Calculated properties

| crystal | symmetry | functional | result |
|---|---|---|---|
| Ba2Ta5O9 | #123 | r2SCAN | lowest plasma frequency of any direction 0.99 eV; highest plasma frequency of any direction 3.83 eV; plasma frequency along a 3.83 eV; plasma frequency along b 3.83 eV; plasma frequency along c 0.99 eV; root-mean-square Fermi velocity 6.34 10⁵ m/s |
| Sr4GaSi3 | #25 | PBEsol | lowest plasma frequency of any direction 0.75 eV; highest plasma frequency of any direction 2.65 eV; plasma frequency along a 2.62 eV; plasma frequency along b 2.65 eV; plasma frequency along c 0.75 eV; root-mean-square Fermi velocity 3.91 10⁵ m/s |
| LaPdSn | P-62m | r2SCAN | lowest plasma frequency of any direction 1.71 eV; highest plasma frequency of any direction 2.75 eV; plasma frequency along a 1.71 eV; plasma frequency along b 1.71 eV; plasma frequency along c 2.75 eV; root-mean-square Fermi velocity 4.11 10⁵ m/s |
| AuPb3 | #121 | PBEsol | lowest plasma frequency of any direction 3.49 eV; highest plasma frequency of any direction 4.75 eV; root-mean-square Fermi velocity 5.82 10⁵ m/s; resistivity times mean free path 19.8 10⁻¹⁶ Ω m²; resistivity times mean free path, along the best axis 14.6 10⁻¹⁶ Ω m²; resistivity times mean free path, along the worst axis 24.1 10⁻¹⁶ Ω m² |